Relaxed structures from a DFT study of the Al-terminated θ-CuAl2(110) / 7 atomic planes of N-terminated rock-salt TaN(111) / Al-terminated θ-CuAl2(110) junction

They can include metastable forms and reference structures, such as a clean host or a free molecule. Learned potentials proposed many of the starting structures, and made any amorphous part.

The stack (Al60Cu36N28Ta21), relaxed in r2SCAN under constraints:
145
Lattice="8.3129 0 0 -4.0687 7.2488 0 0 0 45" pbc="T T F"
Al -0.03 0.658 6.371
Al 4.155 3.074 6.371
Al 0.028 5.49 6.371
Cu 4.126 0.658 7.155
Cu 2.062 1.866 7.155
Cu -0.001 3.074 7.155
Cu -2.065 4.282 7.155
Cu 4.185 5.49 7.155
Cu 2.121 6.699 7.155
Al 6.219 1.866 7.939
Al 2.092 4.282 7.939
Al -2.036 6.699 7.939
Al 0.649 1.819 9.289
Al 3.476 1.914 9.289
Al 4.835 4.235 9.289
Al -0.651 4.33 9.289
Al 0.708 6.651 9.289
Al 3.534 6.746 9.289
Al 6.219 1.866 10.639
Al 2.092 4.282 10.639
Al -2.036 6.699 10.639
Cu 4.14 0.651 11.431
Cu 2.065 1.851 11.378
Cu -0.002 3.086 11.429
Cu -2.061 4.287 11.418
Cu 4.172 5.489 11.366
Cu 2.108 6.709 11.427
Al -0.045 0.659 12.184
Al 4.149 3.055 12.182
Al 0.048 5.511 12.351
Al -2.76 5.611 13.435
Al 2.753 0.621 13.54
Al -1.491 2.925 13.482
Al 1.452 3.09 13.475
Al 2.746 5.456 13.482
Al 5.456 0.558 13.821
Al -0.152 0.68 14.968
Al 4.141 2.97 14.965
Al 0.13 5.639 15.26
Cu -2.038 4.358 15.411
Cu 0.047 3.179 15.511
Cu 4.095 5.429 15.457
Cu 1.977 1.796 15.556
Cu 4.05 0.717 16.215
Cu 2.215 6.813 16.266
Al 6.301 2.083 16.44
Al -2.243 6.662 16.377
Al 2.17 4.166 16.509
Ta 4.931 4.309 17.728
N 3.046 3.874 18.226
N -2.632 6.093 18.227
N 6.159 2.788 18.258
N 2.624 7.023 18.306
N 3.764 0.81 18.35
N 0.229 4.874 18.45
N 0.834 1.828 18.501
Ta -0.382 3.172 19.248
Ta -0.789 6.366 19.233
Ta 0.017 0.04 19.384
Ta 2.618 2.181 19.414
Ta 5.562 1.145 19.567
Ta 2.11 5.32 19.555
N 2.052 0.369 20.631
N 4.046 5.657 20.624
N -0.805 1.533 20.703
N 4.325 2.508 20.685
N 1.356 3.52 20.705
N 0.726 6.571 20.69
N -1.45 4.509 20.78
Ta 3.302 4.074 21.71
Ta 6.114 2.801 21.833
Ta 2.621 7.007 21.762
Ta 3.741 0.737 22.026
Ta 0.972 1.78 22.023
Ta -2.542 5.945 21.967
Ta 0.251 4.745 22.104
N 4.99 4.256 23.032
N 0.165 0.003 23.127
N 2.789 2.324 23.113
N 2.203 5.299 23.117
N 5.588 1.15 23.179
N -0.448 3.107 23.174
N -0.865 6.135 23.22
Ta 2.123 0.433 24.256
Ta 1.444 3.445 24.3
Ta -0.758 1.503 24.445
Ta 0.863 6.631 24.356
Ta 4.329 2.454 24.542
Ta 3.894 5.638 24.608
N 2.717 6.981 25.327
N 3.305 3.925 25.386
N 3.874 0.769 25.495
N 0.886 1.786 25.511
N 6.183 2.727 25.577
N 0.51 4.915 25.583
N -2.639 6.026 25.568
Ta -1.39 4.516 26.072
Al 1.366 4.644 27.3
Al 5.777 2.151 27.421
Al -2.78 6.732 27.37
Cu 3.554 0.844 27.601
Cu 1.316 1.996 27.56
Cu 3.484 5.63 28.307
Cu 1.557 7.014 28.252
Cu -0.564 3.385 28.353
Cu 5.57 4.45 28.397
Al 3.403 3.17 28.558
Al 7.746 0.886 28.849
Al -0.612 5.84 28.839
Al 2.143 0.998 29.985
Al 4.844 0.934 30.267
Al 0.783 3.346 30.331
Al 2.074 5.712 30.335
Al -3.293 5.882 30.329
Al 6.289 3.192 30.373
Al 3.48 3.29 31.461
Al 7.642 0.895 31.631
Al -0.62 5.746 31.628
Cu 3.458 0.901 32.378
Cu 1.42 2.092 32.387
Cu -0.645 3.313 32.444
Cu 5.59 4.515 32.391
Cu 3.53 5.716 32.381
Cu 1.463 6.95 32.432
Al 5.564 2.103 33.172
Al 1.437 4.519 33.172
Al -2.691 6.936 33.172
Al -0.006 2.056 34.522
Al 2.821 2.151 34.522
Al 4.18 4.472 34.522
Al -1.307 4.567 34.522
Al 0.053 6.888 34.522
Al 2.879 6.983 34.522
Al 5.564 2.103 35.872
Al 1.437 4.519 35.872
Al -2.691 6.936 35.872
Cu 3.471 0.895 36.656
Cu 1.407 2.103 36.656
Cu -0.656 3.311 36.656
Cu 5.593 4.519 36.656
Cu 3.53 5.727 36.656
Cu 1.466 6.936 36.656
Al 7.628 0.895 37.441
Al 3.5 3.311 37.441
Al -0.627 5.727 37.441

The stack (Al60Cu36N28Ta21), relaxed in r2SCAN under constraints:
145
Lattice="8.3129 0 0 -4.0687 7.2488 0 0 0 45" pbc="T T F"
Al -0.022 1.383 5.762
Al 4.164 3.799 5.762
Al 0.037 6.215 5.762
Cu 6.198 0.175 6.546
Cu 4.135 1.383 6.546
Cu 2.071 2.591 6.546
Cu 0.008 3.799 6.546
Cu -2.056 5.007 6.546
Cu 4.193 6.215 6.546
Al 2.042 0.175 7.331
Al 6.228 2.591 7.331
Al 2.1 5.007 7.331
Al 4.785 0.127 8.681
Al 7.612 0.222 8.681
Al 0.658 2.543 8.681
Al 3.485 2.638 8.681
Al 4.844 4.96 8.681
Al -0.643 5.055 8.681
Al 2.042 0.175 10.03
Al 6.228 2.591 10.03
Al 2.1 5.007 10.03
Cu 6.208 0.185 10.799
Cu 4.136 1.393 10.783
Cu 2.068 2.587 10.803
Cu 0.011 3.789 10.805
Cu -2.06 4.998 10.778
Cu 4.195 6.221 10.799
Al 0.035 6.218 11.536
Al 4.146 3.805 11.577
Al -0.003 1.371 11.661
Al 2.732 1.372 12.926
Al 5.507 1.412 12.883
Al -1.403 3.768 12.862
Al 1.409 3.805 12.949
Al 2.821 6.179 12.922
Al -2.684 6.287 12.877
Al 0.092 6.216 14.265
Al 4.022 3.894 14.364
Al 0.141 1.325 14.454
Cu -2.041 5.043 14.893
Cu 6.234 0.146 14.98
Cu 4.116 1.366 15.007
Cu 0.029 3.831 15.048
Cu 2.101 2.635 15.22
Cu 4.232 6.226 15.151
Al 6.241 2.58 15.301
Al 2.257 0.057 16.034
Al 1.944 5.13 16.086
Ta 3.948 2.447 17.422
Ta -1.86 4.668 17.392
N -1.305 6.517 17.841
N 4.6 4.285 17.915
N 1.721 5.279 17.984
N 2.182 2.189 18.133
N -0.699 3.286 18.085
N 5.189 1.201 18.17
N 8.081 0.16 18.252
Ta 3.48 5.624 18.933
Ta 6.97 1.649 18.999
Ta 1.12 3.601 19.197
Ta 0.42 6.702 19.214
Ta 1.691 0.412 19.282
N 3.428 0.939 20.404
N 0.326 1.787 20.389
N 2.913 4.049 20.381
N -3.031 5.96 20.358
N 2.233 7.014 20.35
N 0.049 4.902 20.485
N 5.892 2.756 20.614
Ta 4.771 4.321 21.516
Ta -1.13 6.31 21.502
Ta 2.18 2.176 21.595
Ta 4.991 1.223 21.708
Ta 1.9 5.381 21.712
Ta 3.979 7.219 21.675
Ta -0.676 3.123 21.827
N 3.975 2.62 22.684
N 1.56 0.382 22.781
N 1.285 3.625 22.844
N -1.81 4.655 22.806
N 0.529 6.654 22.829
N 6.956 1.439 22.866
N 3.607 5.446 22.956
Ta 0.478 1.922 24.069
Ta -0.005 4.775 24.104
Ta -3.056 5.989 24.087
Ta 2.425 6.982 24.059
Ta 2.904 3.756 24.326
N 1.771 5.221 25.049
N 4.721 4.208 25.117
N 8.208 0.073 25.249
N 2.294 2.078 25.186
N 5.309 1.051 25.301
N -0.65 3.207 25.267
N -1.209 6.095 25.373
Ta 3.475 0.665 25.803
Ta 5.872 2.862 25.869
Al 7.852 0.269 27.112
Al -0.8 5.344 27.194
Al 3.54 2.826 27.911
Cu -0.627 2.769 28.026
Cu 1.48 6.427 28.077
Cu 1.439 1.576 28.203
Cu 3.513 0.375 28.323
Cu 5.662 4.038 28.253
Cu 3.548 5.262 28.254
Al 1.335 4.078 28.779
Al 5.757 1.514 28.876
Al -2.69 6.441 28.966
Al 0.052 1.608 30.291
Al -1.265 4.043 30.318
Al 0.078 6.377 30.344
Al 2.891 6.48 30.306
Al 2.874 1.644 30.37
Al 4.267 3.994 30.357
Al 1.468 4.036 31.57
Al 5.627 1.612 31.663
Al -2.644 6.444 31.699
Cu 1.452 1.623 32.43
Cu -0.605 2.826 32.436
Cu 3.565 5.228 32.435
Cu 1.511 6.44 32.427
Cu 3.521 0.412 32.455
Cu 5.638 4.022 32.457
Al 7.674 0.405 33.204
Al 3.547 2.822 33.204
Al -0.581 5.238 33.204
Al 2.104 0.358 34.554
Al 4.931 0.453 34.554
Al 6.29 2.774 34.554
Al 0.803 2.869 34.554
Al 2.162 5.191 34.554
Al 4.989 5.286 34.554
Al 7.674 0.405 35.904
Al 3.547 2.822 35.904
Al -0.581 5.238 35.904
Cu 3.517 0.405 36.689
Cu 1.454 1.614 36.689
Cu -0.61 2.822 36.689
Cu 5.64 4.03 36.689
Cu 3.576 5.238 36.689
Cu 1.512 6.446 36.689
Al 5.61 1.614 37.473
Al 1.483 4.03 37.473
Al -2.645 6.446 37.473

The stack (Al60Cu36N28Ta21), relaxed in r2SCAN under constraints:
145
Lattice="8.3129 0 0 -4.0687 7.2488 0 0 0 45" pbc="T T F"
Al 3.1 1.745 5.565
Al -1.027 4.162 5.565
Al 3.159 6.578 5.565
Cu 1.007 0.537 6.349
Cu 7.257 1.745 6.349
Cu 5.193 2.953 6.349
Cu 3.129 4.162 6.349
Cu 1.066 5.37 6.349
Cu -0.998 6.578 6.349
Al 5.164 0.537 7.134
Al 1.036 2.953 7.134
Al 5.222 5.37 7.134
Al 7.907 0.49 8.484
Al 2.421 0.585 8.484
Al 3.78 2.906 8.484
Al 6.606 3.001 8.484
Al -0.348 5.322 8.484
Al 2.479 5.417 8.484
Al 5.164 0.537 9.834
Al 1.036 2.953 9.834
Al 5.222 5.37 9.834
Cu 1 0.539 10.601
Cu 7.252 1.747 10.617
Cu 5.196 2.962 10.6
Cu 3.129 4.17 10.627
Cu 1.072 5.361 10.612
Cu -0.997 6.559 10.574
Al 3.118 1.733 11.313
Al -1.036 4.159 11.397
Al 3.154 6.587 11.436
Al -2.43 6.516 12.646
Al 5.853 1.72 12.739
Al 0.349 1.781 12.711
Al 4.518 4.15 12.737
Al 0.418 6.651 12.67
Al 1.728 4.178 12.764
Al 3.124 1.772 13.979
Al -1.034 4.111 14.033
Al 3.092 6.574 14.215
Cu -0.998 6.672 14.686
Cu 1.01 0.571 14.778
Cu 5.149 2.886 14.918
Cu 0.998 5.41 14.877
Cu 7.202 1.665 14.966
Cu 3.12 4.165 14.982
Al 0.966 3.004 15.242
Al -2.982 5.351 15.217
Al 5.12 0.511 15.775
Ta 2.702 1.69 17.013
Ta -0.522 5.716 17.115
Ta 4.325 6.995 17.152
N -2.59 5.452 17.291
Ta 5.216 3.507 17.383
N 4.199 0.265 17.569
N 1.054 1.229 17.952
N 6.424 2.147 18.046
N 3.386 3.277 17.951
N 0.478 4.359 18.027
N 2.831 6.353 18.151
Ta 5.877 0.608 19.168
Ta -0.129 2.748 19.192
Ta 2.216 4.607 19.222
N 1.692 2.826 20.3
N 7.465 0.945 20.379
N -1.406 3.792 20.361
N 4.671 1.705 20.463
N 1.235 5.95 20.473
N -1.868 6.92 20.482
N 3.841 4.869 20.561
Ta 1.045 1.053 21.272
Ta -2.535 5.063 21.411
Ta 3.389 2.94 21.531
Ta -0.129 7.181 21.493
Ta 0.342 4.289 21.566
Ta 6.34 2.038 21.918
Ta 2.872 6.039 22.052
N 5.756 0.336 22.627
N 5.164 3.472 22.575
N 2.681 1.36 22.71
N -0.081 2.478 22.677
N -0.855 5.529 22.716
N -3.607 6.6 22.66
N 2.188 4.35 22.797
Ta -1.881 6.896 23.808
Ta 1.216 2.834 24.213
N 3.869 0.178 25.028
N 1.16 1.014 25.023
N 0.446 4.44 25.122
N 2.848 6.514 25.219
N -2.369 5.333 25.408
N 2.95 3.314 25.549
Ta 3.996 5.036 25.679
Ta 1.006 6.15 25.845
N 6.028 1.955 25.973
Ta -0.396 0.895 26.13
Ta 4.068 1.745 26.127
Ta -1.14 3.723 26.08
Al 2.01 3.643 27.333
Al -2.212 6.145 27.279
Al 6.031 1.464 28.016
Cu 1.9 1.28 28.148
Cu 3.981 0.111 28.216
Cu -0.111 2.59 28.287
Cu 4.035 4.96 28.265
Cu 2.046 6.198 28.273
Cu 6.072 3.862 28.507
Al -0.08 4.992 28.749
Al 8.203 0.138 29.052
Al 3.875 2.572 29.098
Al 2.579 0.146 30.366
Al 5.359 0.148 30.422
Al 1.24 2.588 30.39
Al 2.599 4.926 30.403
Al 6.743 2.501 30.473
Al 5.393 5.097 30.474
Al -0.158 4.978 31.634
Al 8.112 0.145 31.756
Al 3.956 2.556 31.756
Cu 3.936 0.128 32.511
Cu 1.881 1.349 32.521
Cu -0.166 2.576 32.525
Cu 6.073 3.768 32.529
Cu 3.994 4.974 32.519
Cu 1.929 6.177 32.519
Al 6.037 1.349 33.288
Al 1.91 3.765 33.288
Al -2.217 6.182 33.288
Al 0.467 1.302 34.638
Al 3.294 1.397 34.638
Al 4.653 3.718 34.638
Al -0.833 3.813 34.638
Al 0.526 6.134 34.638
Al 3.352 6.229 34.638
Al 6.037 1.349 35.988
Al 1.91 3.765 35.988
Al -2.217 6.182 35.988
Cu 3.944 0.141 36.772
Cu 1.881 1.349 36.772
Cu -0.183 2.557 36.772
Cu 6.066 3.765 36.772
Cu 4.003 4.973 36.772
Cu 1.939 6.182 36.772
Al 8.101 0.141 37.557
Al 3.973 2.557 37.557
Al -0.154 4.973 37.557

The stack (Al60Cu36N28Ta21), relaxed in r2SCAN under constraints:
145
Lattice="8.3129 0 0 -4.0687 7.2488 0 0 0 45" pbc="T T F"
Al 3.295 0.658 5.037
Al -0.832 3.074 5.037
Al 3.353 5.49 5.037
Cu 7.451 0.658 5.822
Cu 5.388 1.866 5.822
Cu 3.324 3.074 5.822
Cu 1.26 4.282 5.822
Cu -0.803 5.49 5.822
Cu -2.867 6.699 5.822
Al 1.231 1.866 6.606
Al 5.417 4.282 6.606
Al 1.29 6.699 6.606
Al 3.974 1.819 7.956
Al 6.801 1.914 7.956
Al -0.153 4.235 7.956
Al 2.674 4.33 7.956
Al -1.454 6.746 7.956
Al 4.033 6.651 7.956
Al 1.231 1.866 9.306
Al 5.417 4.282 9.306
Al 1.29 6.699 9.306
Cu 7.447 0.639 10.085
Cu 5.389 1.86 10.074
Cu 3.338 3.09 10.109
Cu 1.265 4.285 10.06
Cu -0.807 5.495 10.058
Cu -2.877 6.698 10.095
Al 3.29 0.673 10.827
Al -0.837 3.067 10.783
Al 3.358 5.478 10.946
Al 0.621 5.538 12.116
Al 0.553 0.669 12.237
Al 6.083 0.665 12.215
Al 1.906 3.021 12.175
Al -2.251 5.414 12.168
Al 4.704 3.084 12.269
Al -0.83 3.028 13.43
Al 3.284 0.754 13.459
Al 3.415 5.478 13.677
Cu -0.787 5.435 14.146
Cu 1.296 4.25 14.229
Cu 5.38 1.904 14.393
Cu -2.783 6.736 14.407
Cu 7.446 0.701 14.475
Al 1.198 6.7 14.597
Al 1.293 1.871 14.82
Al 5.508 4.338 14.898
Cu 3.38 3.15 15
Ta -0.77 2.991 16.4
Ta -1.178 6.025 16.711
Ta 1.834 4.974 16.755
Ta 4.264 7.132 16.844
Ta 5.348 0.824 16.955
Ta 2.307 1.951 17.37
N 0.034 4.6 17.373
Ta 4.804 4.024 17.489
N 3.55 0.454 17.641
N 0.417 1.615 17.622
N 2.483 6.677 17.604
N 6.032 2.515 17.693
N -2.848 5.834 17.806
N 2.881 3.732 17.934
N 1.837 0.085 20.533
N -1.677 4.241 20.462
N 0.734 6.269 20.472
N 7.204 1.075 20.608
N 4.191 2.191 20.712
N 1.399 3.155 20.69
N 3.693 5.157 20.75
Ta 6.078 2.581 21.321
Ta 3.659 0.442 21.392
Ta 0.208 4.482 21.351
Ta -2.859 5.613 21.386
Ta 2.441 6.609 21.388
Ta 0.68 1.43 21.468
Ta 3.123 3.492 21.966
N -0.615 2.961 22.604
N 5.345 0.432 22.704
N 5.041 3.849 22.724
N 1.788 4.947 22.697
N 2.426 1.655 22.78
N -1.072 5.994 22.784
N -3.792 7.057 22.773
Ta -2.243 7.246 24.025
Ta -1.701 3.871 24.141
Ta 0.872 6.271 24.121
N 0.067 4.474 24.932
N 6.263 2.147 25.004
N -2.723 5.516 25.025
N 3.681 0.279 25.092
N 3.232 3.429 25.188
N 2.385 6.209 25.466
N 0.932 1.334 25.562
Ta 1.38 3.289 25.729
Ta 4.411 1.934 25.783
Ta 7.29 0.723 25.959
Ta 4.18 5.017 26.197
Al 1.603 0.975 27.444
Al 1.667 5.951 27.427
Al 5.813 3.498 27.836
Cu 5.769 1.079 28.118
Cu 1.663 3.548 28.235
Cu -0.375 4.704 28.223
Cu 3.638 2.26 28.261
Cu -2.454 5.887 28.304
Cu 3.795 7.05 28.295
Al -0.366 7.094 28.919
Al -0.392 2.247 28.956
Al 3.708 4.722 29.16
Al 5.093 2.298 30.345
Al 2.285 2.273 30.392
Al -1.828 4.675 30.401
Al 1.001 4.764 30.39
Al 2.359 7.109 30.369
Al -3.144 7.186 30.401
Al -0.453 2.306 31.653
Al -0.394 7.142 31.678
Al 3.71 4.741 31.796
Cu 5.761 1.111 32.471
Cu 3.702 2.308 32.49
Cu 1.622 3.506 32.501
Cu -0.431 4.726 32.482
Cu -2.494 5.945 32.501
Cu 3.753 7.164 32.513
Al 1.601 1.109 33.262
Al 5.786 3.525 33.262
Al 1.659 5.942 33.262
Al 4.344 1.062 34.612
Al 7.17 1.157 34.612
Al 0.217 3.478 34.612
Al 3.043 3.573 34.612
Al 4.402 5.894 34.612
Al -1.084 5.989 34.612
Al 1.601 1.109 35.962
Al 5.786 3.525 35.962
Al 1.659 5.942 35.962
Cu 5.757 1.109 36.747
Cu 3.694 2.317 36.747
Cu 1.63 3.525 36.747
Cu -0.434 4.733 36.747
Cu -2.497 5.942 36.747
Cu 3.752 7.15 36.747
Al -0.463 2.317 37.531
Al 3.723 4.733 37.531
Al -0.404 7.15 37.531

The stack (Al60Cu36N28Ta21), relaxed in r2SCAN under constraints:
145
Lattice="8.3129 0 0 -4.0687 7.2488 0 0 0 45" pbc="T T F"
Al 3.51 1.262 6.5
Al -0.617 3.678 6.5
Al 3.568 6.095 6.5
Cu 1.417 0.054 7.284
Cu -0.647 1.262 7.284
Cu 5.603 2.47 7.284
Cu 3.539 3.678 7.284
Cu 1.476 4.886 7.284
Cu -0.588 6.095 7.284
Al 5.573 0.054 8.069
Al 1.446 2.47 8.069
Al -2.681 4.886 8.069
Al 0.004 0.006 9.419
Al 2.83 0.101 9.419
Al 4.189 2.423 9.419
Al -1.297 2.518 9.419
Al 0.062 4.839 9.419
Al 2.889 4.934 9.419
Al 5.573 0.054 10.769
Al 1.446 2.47 10.769
Al -2.681 4.886 10.769
Cu 1.417 0.064 11.549
Cu -0.65 1.269 11.521
Cu 5.6 2.473 11.538
Cu 3.553 3.674 11.548
Cu 1.473 4.876 11.514
Cu -0.598 6.088 11.555
Al 3.566 6.089 12.282
Al 3.533 1.267 12.386
Al -0.631 3.673 12.353
Al 6.24 1.25 13.647
Al 2.156 3.589 13.627
Al -2.062 5.973 13.625
Al 0.834 6.151 13.609
Al 0.723 1.314 13.651
Al 4.896 3.602 13.821
Al 3.522 5.995 15.059
Al 3.544 1.294 15.238
Al -0.751 3.597 15.18
Cu 1.375 0.032 15.639
Cu 1.363 4.781 15.577
Cu 7.56 1.167 15.681
Cu -0.612 6.111 15.684
Cu 3.457 3.665 15.926
Cu 5.585 2.46 16.359
Al -2.697 4.97 16.584
Al 1.516 7.101 16.596
Al 1.031 3.212 17.447
Ta 4.166 7.11 17.904
N -3.015 5.487 18.448
N 2.224 6.68 18.38
N 0.511 1.627 18.483
N 2.674 3.494 18.511
N 3.369 0.336 18.634
N 5.795 2.526 18.622
N -0.036 4.42 18.581
Ta -1.157 5.878 19.437
Ta 4.415 3.77 19.46
Ta 1.712 5.133 19.572
Ta 5.152 0.757 19.722
Ta 2.303 1.735 19.771
Ta -0.862 2.718 19.757
N 1.65 0.018 20.933
N 7.04 1.05 20.879
N 4.248 2.261 20.934
N 0.989 3.149 20.9
N -1.88 4.234 20.894
N 3.459 5.114 20.882
N 0.374 6.065 20.914
Ta 2.246 6.651 21.89
Ta 3.529 0.435 21.995
Ta 2.78 3.365 22.031
Ta 0.399 1.362 22.222
Ta -2.914 5.639 22.161
Ta -0.17 4.267 22.331
Ta 6.007 2.526 22.358
N 4.516 3.784 23.312
N 1.707 4.832 23.279
N -1.096 5.948 23.281
N 3.93 6.878 23.29
N 5.242 0.748 23.387
N 2.369 1.734 23.377
N -1.098 3.247 24.08
Ta 0.995 3.023 24.546
Ta -2.412 7.183 24.455
Ta 7.116 1.121 24.637
Ta 3.724 5.256 24.576
Ta 0.543 6.303 24.629
Ta 3.979 2.151 24.877
N 3.465 0.376 25.561
N 2.354 6.426 25.58
N 2.872 3.581 25.661
N -2.915 5.535 25.677
N 0.529 1.272 25.764
N 5.697 2.312 25.924
N 0.289 4.64 25.882
Ta -1.64 4.119 25.972
Al 1.93 4.887 26.846
Al 0.84 0.495 27.503
Al 5.23 2.471 27.82
Cu 5.198 5.085 28.334
Cu 3.046 1.416 28.54
Cu 3.151 6.303 28.545
Cu 1.018 2.715 28.635
Cu -1.113 3.807 28.591
Cu 5.118 0.171 28.663
Al 3.13 3.877 29.137
Al -1.094 6.263 29.156
Al 7.252 1.408 29.295
Al 4.554 6.256 30.615
Al 1.652 1.372 30.664
Al 4.47 1.48 30.679
Al 5.83 3.812 30.655
Al 0.304 3.929 30.659
Al 1.751 6.208 30.673
Al 3.103 3.842 31.944
Al 7.233 1.419 32.042
Al -1.036 6.259 31.988
Cu 5.135 0.208 32.778
Cu 3.07 1.426 32.785
Cu 1.014 2.645 32.761
Cu -1.057 3.843 32.787
Cu 5.191 5.045 32.771
Cu 3.137 6.249 32.784
Al 0.981 0.215 33.544
Al 5.166 2.631 33.544
Al 1.039 5.048 33.544
Al 3.724 0.167 34.894
Al 6.55 0.263 34.894
Al -0.404 2.584 34.894
Al 2.423 2.679 34.894
Al 3.782 5 34.894
Al -1.704 5.095 34.894
Al 0.981 0.215 36.244
Al 5.166 2.631 36.244
Al 1.039 5.048 36.244
Cu 5.137 0.215 37.028
Cu 3.073 1.423 37.028
Cu 1.01 2.631 37.028
Cu -1.054 3.839 37.028
Cu 5.196 5.048 37.028
Cu 3.132 6.256 37.028
Al 7.23 1.423 37.813
Al 3.103 3.839 37.813
Al -1.025 6.256 37.813

The stack (Al60Cu36N28Ta21), relaxed in r2SCAN under constraints:
145
Lattice="8.3129 0 0 -4.0687 7.2488 0 0 0 45" pbc="T T F"
Al 3.51 1.262 6.5
Al -0.617 3.678 6.5
Al 3.568 6.095 6.5
Cu 1.417 0.054 7.284
Cu -0.647 1.262 7.284
Cu 5.603 2.47 7.284
Cu 3.539 3.678 7.284
Cu 1.476 4.886 7.284
Cu -0.588 6.095 7.284
Al 5.573 0.054 8.069
Al 1.446 2.47 8.069
Al -2.681 4.886 8.069
Al 0.004 0.006 9.419
Al 2.83 0.101 9.419
Al 4.189 2.423 9.419
Al -1.297 2.518 9.419
Al 0.062 4.839 9.419
Al 2.889 4.934 9.419
Al 5.573 0.054 10.769
Al 1.446 2.47 10.769
Al -2.681 4.886 10.769
Cu 1.416 0.053 11.541
Cu -0.658 1.264 11.525
Cu 3.56 3.682 11.545
Cu 1.478 4.873 11.523
Cu -0.592 6.083 11.542
Cu 5.604 2.481 11.552
Al 3.522 1.268 12.328
Al -0.617 3.664 12.34
Al 3.565 6.093 12.269
Al 0.752 1.335 13.611
Al 2.189 3.575 13.622
Al -2.037 5.969 13.621
Al 0.845 6.188 13.59
Al 6.265 1.267 13.7
Al 4.917 3.617 13.823
Al 3.587 6.045 14.986
Al 3.64 1.263 15.123
Al -0.71 3.641 15.118
Cu 1.427 4.809 15.535
Cu 1.467 0.12 15.605
Cu -0.628 1.227 15.718
Cu -0.57 6.111 15.701
Cu 3.485 3.642 15.975
Cu 5.625 2.42 16.256
Al -2.733 5.03 16.449
Al 1.659 7.034 16.592
Al 1.011 2.899 17.201
N 2.686 3.2 18.204
N 0.528 1.3 18.3
N 5.805 2.255 18.343
N -2.95 5.354 18.328
N 2.292 6.461 18.293
N 0 4.152 18.367
N 3.451 0.117 18.514
Ta 4.472 3.613 18.959
Ta -1.074 5.569 19.211
Ta 4.011 6.805 19.274
Ta -0.829 2.472 19.45
Ta 2.328 1.454 19.473
Ta 5.311 0.547 19.586
Ta 1.748 4.68 19.595
N 3.788 4.989 20.524
N 4.088 2.061 20.621
N 7.262 0.855 20.747
N 1.065 2.784 20.692
N -1.775 4.029 20.661
N 0.444 6.05 20.702
N -2.429 7.06 20.669
Ta 2.877 3.443 21.761
Ta 2.388 6.44 21.796
Ta 3.408 0.214 21.943
Ta 5.918 2.206 21.884
Ta 0.086 4.25 21.919
Ta -2.947 5.408 21.98
Ta 0.571 1.158 22.148
N 5.27 0.529 23.078
N 2.518 1.715 23.134
N -0.767 2.648 23.191
N 4.746 3.575 23.151
N 1.835 4.782 23.162
N -1.149 5.584 23.176
N 4.017 6.83 23.162
Ta 1.136 2.872 24.25
Ta 3.748 5.132 24.285
Ta 0.548 6.237 24.334
Ta -2.379 7.114 24.274
Ta 4.032 2.072 24.637
Ta -1.602 4.004 24.704
N 3.56 0.293 25.36
N -2.91 5.355 25.437
N 2.908 3.445 25.453
N 0.159 4.392 25.495
N 0.655 1.186 25.61
N 5.871 2.355 25.638
N 2.318 6.234 25.573
Ta 7.077 0.744 26.129
Al 1.809 4.615 26.576
Al 1.409 0.804 27.362
Al 5.614 2.865 27.529
Cu -2.679 5.395 27.617
Cu -0.556 4.191 28.116
Cu 3.693 6.711 28.342
Cu 5.599 0.551 28.415
Cu 3.521 1.746 28.362
Cu 1.547 3.084 28.457
Al -0.675 6.569 28.796
Al 3.656 4.279 28.856
Al -0.591 1.852 28.979
Al -1.978 4.255 30.227
Al 2.083 1.71 30.427
Al 4.981 1.882 30.417
Al 0.763 4.273 30.412
Al 2.213 6.536 30.388
Al -3.318 6.607 30.39
Al 3.56 4.184 31.685
Al -0.609 6.591 31.654
Al -0.64 1.765 31.755
Cu 5.576 0.543 32.488
Cu 3.52 1.768 32.483
Cu 1.452 2.982 32.524
Cu -0.629 4.18 32.491
Cu -2.674 5.384 32.502
Cu 3.576 6.587 32.518
Al 1.421 0.553 33.269
Al 5.606 2.969 33.269
Al 1.479 5.386 33.269
Al 4.164 0.505 34.619
Al 6.99 0.601 34.619
Al 0.036 2.922 34.619
Al 2.863 3.017 34.619
Al 4.222 5.338 34.619
Al -1.264 5.433 34.619
Al 1.421 0.553 35.969
Al 5.606 2.969 35.969
Al 1.479 5.386 35.969
Cu 5.577 0.553 36.753
Cu 3.513 1.761 36.753
Cu 1.45 2.969 36.753
Cu -0.614 4.177 36.753
Cu -2.677 5.386 36.753
Cu 3.572 6.594 36.753
Al -0.643 1.761 37.538
Al 3.543 4.177 37.538
Al -0.585 6.594 37.538
